Calculated properties

The reaction Ta-N + CH3OH → Ta-OCH3 + H-N of one molecule with one Ta-N bond in amorphous Ta3N5 (at one 2.09 Å bond picked as typical, with the attacked Ta bonded to 5 N, and the leaving N to 4 Ta at angles of 97°, 99° and 148° to the bond) was studied in rev-vdW-DF2 on r2SCAN+rVV10 geometries (remark: the same calculation in r2SCAN+rVV10 missed its lab check on reaction energies; a learned potential made the glass; other bonds change too; the search is unsure in glasses with a metal; the molecule splits at another bond first; the attacked bond doesn't fully break), where its Δ_rE relative to the infinitely separated molecule and glass, negative if exoergic equals 2.54 eV.
Within HSE06 (partly with r2SCAN force constants) + T-matrix and Boltzmann transport, Ga-site W in GaN (defect conc. 1E20/cm3, q = +1, 2 unpaired e⁻, excl. free-carrier scattering) (remark: the same calculation in r2SCAN missed its lab check on dopants that give free carriers; the defect's scattering is probably a little low; leaves out scattering by the defect's spin or reorientation; from a small supercell, whose images affect the defect strongly) is found to have a mean phonon-defect scattering rate τ⁻¹ at 1 THz from the force-constant perturbation V_K alone of 0.082 ns⁻¹, a mean phonon-defect scattering rate τ⁻¹ at 1.5 THz from the force-constant perturbation V_K alone of 0.46 ns⁻¹, a mean phonon-defect scattering rate τ⁻¹ at 2 THz from the force-constant perturbation V_K alone of 1.7 ns⁻¹, a mean phonon-defect scattering rate τ⁻¹ at 3 THz from the force-constant perturbation V_K alone of 26 ns⁻¹, a mean phonon-defect scattering rate τ⁻¹ at 4 THz from the force-constant perturbation V_K alone of 52 ns⁻¹ and a mean phonon-defect scattering rate τ⁻¹ at 6 THz from the force-constant perturbation V_K alone of 25 ns⁻¹.
Within hybrid DFT (HSE06), Hf-site Cd in monoclinic HfO₂ in P2₁/c (charge -1, spin 1/2, about C1 symmetry, nucleus: O with 2 Hf at 1.98 to 2.04 Å and 1 Cd at 2.15 Å, 2.76 Å from the atom with the most spin) (remark: this charge is never the stable one) is found to have a l = 1 component of the spin population in the atom's PAW sphere of 0.036 electrons.
Within DFT (r2SCAN), interfacial Pt in the Cu(111)/N-TaN(0001) coincidence interface (N-terminated TaN, WC structure type) (one solute per 0.66 nm² of interface, lattice-matched at 4:3 surface cells with a 30° twist, mismatch strain of -0.6% and -0.6% taken up by TaN) (remark: not checked against measurements; an idealized interface, with no sites tried inside the TaN; the fracture surfaces are metastable; the host has moments that may be an artifact) is found to have a solute segregation energy to the free TaN fracture surface relative to a substitutional site in bulk Cu (negative if bound) of 2.08 eV.
The H interstitial in zinc-blende ZnS (charge -1, C2v symmetry, local vibrational mode: the 2nd highest of 3) was studied in DFT (r2SCAN), where its harmonic frequency ω equals 1082 1/cm, its vibrational wavenumber in the harmonic approximation using a cell with 64 sites and a single k point equals 1083 1/cm and its ω_harm (defect H → D) equals 772 1/cm.
H transfer to the surface (SiH₄* → SiH₃* + H*) on the Si-terminated Mo₃Si(110) slab with a preadsorbed I layer of 6.7 atoms nm⁻² (simulation cell of 1.35 nm² in the surface plane) was studied in harmonic transition-state theory on r2SCAN+rVV10//rev-vdW-DF2 (remark: the same calculation in rev-vdW-DF2 missed its lab check on clean surfaces' barriers; an adsorbed state may be short-lived; the layer rearranges into a higher form than its reference, and a lower one may exist), where its log10 of the forward rate coefficient in s⁻¹ at 200 °C equals 2.1, its log10 of the forward rate coefficient in s⁻¹ at 300 °C equals 3.6 and its log10 of the forward rate coefficient in s⁻¹ at 400 °C equals 4.6.
An O atom (bonded to 4 Zn; 2.61 Å from the defect) at an O vacancy with one H 2.3 Å away (charge +1; as H on metal; the missing O was bonded to 1 In, 1 Ga and 2 Zn; the metals nearest to the vacant site are Ga at 2.0 Å, Zn at 2.2 Å, Zn at 2.4 Å, In at 3.0 Å and Ga at 3.1 Å) in InGaZnO₄ (amorphous) was studied in DFT (r2SCAN) (remark: not checked against measurements; a learned potential made the glass; without the cell's charged background, about 0.2 eV higher per unit of positive charge; with the core hole its sign may differ), where its initial-state contribution to the O 1s binding energy shift from the average over O atoms in the defect-free film equals 0.30 eV and its initial-state contribution to the O 1s binding energy shift, referenced to the same atom with no defect present equals 0.20 eV.
Within DD-PBE0, interstitial O in non-crystalline In-Zn oxide of metal ratio In:Zn = 1:1 (at a site where it sits at charge 0 as a peroxide ion, one O bonded to Zn at 1.96 and 2.09 Å, the other O to Zn at 2.06 Å and In at 2.13 Å, E_F at the CBM, referenced to ½O₂) (remark: a learned potential made the glass; not checked against measurements, and a related check on crystals missed; one site in one model) is found to have a charged-state formation energy (q = 0) of 0.92 eV and a charged-state formation energy (q = -2) of -0.64 eV.
Ga on Si's site next to In on Si's site in diamond cubic Si in Fd-3m (net spin 1 μB at charge -1 and 0 μB at charge -2) was studied in HISS (remark: the pair isn't bound at some charges; such values missed their lab check), where its vertical electron photoionization energy of the defect in charge state -2 equals 0.31 eV and its vertical emission energy for radiative capture of a hole by the defect in charge state -2 equals 1.10 eV.
An O atom (bonded to 3 In; 3.29 Å from the defect) at two interstitial H from a split H2 (charge 0; as one H on metal and a hydroxyl; the metals nearest to either H are In at 1.8 Å, Zn at 2.3 Å, In at 2.6 Å, In at 2.8 Å and In at 3.2 Å) in amorphous In-Zn oxide (In:Zn = 5:1) was studied in LAK on r2SCAN geometries (remark: such values missed their lab check; a learned potential made the glass; the sign means little, as η is near 1), where its ¹⁷O C_Q equals -5.06 MHz.
Within hybrid DFT (HSE06), Mo on Hf's site in 1T-HfS2 in P-3m1 (remark: less sure for a partly filled d or f shell) is found to have a (0/+1) defect level above the top of the valence band of 0.27 eV and a donor ionization energy (0/+1) of 1.59 eV.
Within rev-vdW-DF2, an ordered monolayer of the phosphonic acid C11H25O3P (R-PO(OH)2 → RPO3H* + ½ H2, R = undecyl) on clean Ag(111) single-crystal surface (coverage 3.97 molecules nm⁻², 2 per surface cell) (remark: this kind of calculation missed its lab check; such changes were mostly too negative) is found to have a change in work function after coating (Δφ) of -0.50 eV.
The band of the Si-O stretch of OH bonded to Si (mixed with the motion of the slab's own bonds; bend of OH bonded to Si; the lower in wavenumber of 2 such; one mode per cell) at the reacting site before the step Zn-O-H* + Hf(NMe2)4 → Zn-O-Hf(NMe2)3* + HNMe2 (earlier: ZnMe2 binds at O-H and loses Me as CH4, then H2O replaces the grafted group's Me with OH, releasing CH4) on SiO₂(101) (α-cristobalite, 4.9 single silanols/nm²) (lateral cell size 1.6 nm²) was studied in DFT (PBEsol) (remark: not checked against measurements; rough, from few k-points), where its IR band intensity per simulation cell (sum over both field directions parallel to the surface) equals 130 km/mol.
Within HISS, the complex formed by O-site C and the H interstitial in monoclinic Ga₂O₃ (3-fold Ga-coordinated O site, mean distance 1.91 Å, total magnetic moment 0 μB for q = +1 and 1 μB for q = 0, metastable configuration for q = +1) (remark: a lower electronic state was found; one charge is never the lowest (negative U); such values missed their lab check) is found to have a vertical electron photoionization energy of the defect in charge state 0 of 4.87 eV.
V_Si near the nitrided SiO₂/4H-SiC interface on the polar faces (0.6 Å into the 4H-SiC from interface 1, the Si face, (0001), of 4H-SiC against nitrided SiO2, at a site bonded to 3 C + 1 N) was studied in hybrid DFT (HSE06) (remark: one site in one model; a broken-symmetry spin state; this method missed its lab check), where its C1̄3 A_iso for the atom with the most unpaired spin in the -1 charge state equals 116.0 MHz.
Within CCSD(T)//ωB97X-D3(BJ), the gas-phase formation of SiH(OCH₃)₃ and CH₄ from SiH(CH₃)(OCH₃)₂ and CH₃OH by protonolysis is found to have a H(products) − H(reactants) at 298 K of -117.1 kJ/mol.
The reaction HF(g) → HF(surface, split or whole) on initially pristine α-MoO₃(010) with HF adsorbed at 5.4 nm⁻² (lateral cell area of 1.29 nm²) was studied in rev-vdW-DF2//r2SCAN+rVV10 (remark: not checked against measurements; a rebuilt layer, which a real surface needn't reach; the slab may be too thin), where its mean differential reaction energy over the range from zero to this coverage equals -0.49 eV and its mean ΔE_rxn from 3.1 nm⁻² up to this coverage equals -0.66 eV.
Within PBEsol ΔSCF on r2SCAN+rVV10 geometries, an N atom (bonded to 2 C and Zr, and to Ge of the surface; one of 2 alike) of intact adsorbed Zr(NMe2)4 on clean Ge(100)-p(2×2) with buckled dimers (surface coverage 0.78 nm⁻²) (remark: not checked against measurements) is found to have a N 1s CLS (reference: N coordinated to 2 C and 1 Zr in a free Zr(NMe2)4 molecule) of 0.75 eV.
Within ωB97M-V//r2SCAN+rVV10 with a CCSD(T) cluster correction, the reaction SiHCl3(g) + H* → SiHCl2* + HCl(g) (exchange with a surface group; the molecule's Si atom gives one of its own H atoms to the leaving group, and takes the surface's) at a surface Sn atom next to Ge on Ge(001)-(2×1)-H surface (2.56 nm² slab cell) (remark: not checked against measurements) is found to have an adsorption energy before reaction, E(adsorbed) − E(separated) of -0.39 eV, an overall reaction energy, from separated reactants to separated products of 0.31 eV, an energy of reaction from isolated reactants to adsorbed products, before any product desorbs of 0.18 eV and a desorption energy of the volatile product of 0.12 eV.
Within DFT (r2SCAN), the complex formed by Zr-site Ga and the F interstitial in baddeleyite (ZrO₂) (defect charge 0, O site with CN = 3, host d(O–Zr) = 2.05–2.16 Å) is found to have a net atomic charge from Bader analysis for one O atom 3.9 Å from the center of the defect of -1.34 e, a net atomic charge from Bader analysis for one Zr atom 4.0 Å from the center of the defect of 2.67 e and a net atomic charge from Bader analysis for one Zr atom 4.6 Å from the center of the defect of 2.66 e.
the Si–Si bond-breaking reaction of F⁻ with Si(OH)₃-Si(SiH₃)₂GeH₃, a cluster model for SiGe, in water (with 3 extra explicit water molecules and 1 M etchant, via an associative route) was studied in PBE0-D3(BJ)/SMD//B3LYP-D4 (remark: this method missed its lab check), where its Gibbs free energy of the product complex relative to the separated reactants at 25 °C equals -51.6 kJ/mol.
Within HSE06 on r2SCAN+rVV10 geometries, wurtzite GaN with 8.33% Zn and 8.33% Zr on the cation sublattice (uniform switching path through layered-hexagonal, (0001) film, ε_biax = -2%, one quasirandom Ga₄₀Zn₄Zr₄N₄₈ cell) is found to have a computed band gap E_g (at the transition state) of 2.84 eV.
Ag on Hf's site in HfZrO4 in P21 (an ordered alloy) was studied in hybrid DFT (HSE06), where its maximum stable charge state equals 1 e and its lowest thermodynamically stable charge state equals -3 e.
Within DD-PBE0 on HSE06 geometries, the complex formed by La-site Zr and an O-site vacancy in hexagonal La₂O₃ (net charge +2, electron spin 1/2, O lattice position surrounded by 4 La atoms at distances averaging 2.39 Å, symmetry close to C_3v) is found to have a total lanthanum spin population of 0.65 electrons, a total oxygen spin population of 0.30 electrons and a total zirconium spin population of 0.05 electrons.